crystal, space group, system, method, remark, result
BaB2S4, No. 9, "+2.4% biaxial strain in the (100) plane, other dimensions held", PBEsol+D3, "doubtful: the k-points may have missed a band edge, or a crossing of bands", conduction-band effective mass 1.26 mₑ
ordered InAs0.5Sb0.5, No. 115, -, PBE, -, volume 26 Å3/atom
MgS, No. 186, "+2% biaxial strain in the (0001) plane, other dimensions held", PBEsol, -, conduction-band effective mass 0.25 mₑ
GaAlNP, No. 156, -, PBEsol, -, volume 15 Å3/atom
ordered WSe0.5Te1.5, No. 156, -, r²SCAN, -, calculated energy band gap 0.9 eV
CoNiAl2, No. 65, -0.5% biaxial strain in the (001) plane, PET-OMat-S (machine-learned potential), -, elastic strain energy 0.292 meV atom⁻¹; mean in-plane stress (negative in compression) -0.775 GPa
Al3PAsSb, No. 156, -, PBEsol, -, "volumetric mass density 3.550 g/cm³; avg. NN distance r_NN 2.450 Å; a 4.076 Å; c 10.03 Å; ⟨d_NN⟩ (Al site, 4-fold coordination) 2.503 Å"
ZrSi3C2Ge2, No. 156, at 10 GPa, SevenNet-0 (machine-learned potential), -, volume 14 Å3/atom
Ge2SiC, P3m1, +3% biaxial strain in the (0001) plane, PBE, -, elastic strain energy 17.99 meV atom⁻¹; mean in-plane stress (negative in compression) 5.543 GPa
InAlO3, R32, -, HSE06@PBE, -, calculated energy band gap 4.0 eV
CsCuSe2, No. 63, -, PBEsol, -, "volumetric mass density 3.859 g/cm³; avg. NN distance r_NN 2.634 Å; a 6.324 Å; length of lattice vector b 13.72 Å; c 7.029 Å; ⟨d_NN⟩ (Se site, 2-fold coordination) 2.316 Å"
Y2NiAlO6, No. 148, +1% biaxial strain in the (0001) plane, PBEsol, -, relative change in the (0001) interplanar spacing -0.762 %